DFT results

Calculations on a Ga atom (bonded to 4 O; 3.72 Å from the defect) at interstitial H (charge -1; as H on metal; nearest metals Zn at 1.6 Å, Ga at 1.7 Å, Ga at 3.5 Å, In at 3.5 Å and In at 3.6 Å) in amorphous phase of In-Ga-Zn-O with 1:1:2 cation stoichiometry with r2SCAN meta-GGA (remark: such values missed their lab check; a learned potential made the glass; usually not the lowest form at this charge; the sign means little, as η is near 1) yield a ⁷¹Ga quadrupolar coupling constant C_Q of 15.8 MHz and a quadrupolar asymmetry parameter ηQ of 0.90. Calculations on the reaction C2H5* + H* → C2H6(g) (recombinative desorption) at an adatom and the nearest rest atom (N-C2H5 and In-H) on otherwise H-covered InN(0001)-2×2 with N adatoms (1.30 nm² cell) with RPBE//r2SCAN+rVV10 (remark: not checked against measurements; a structure isn't fully relaxed) yield a ΔE_rxn (separated products) of 1.00 eV and a product desorption energy of -0.11 eV.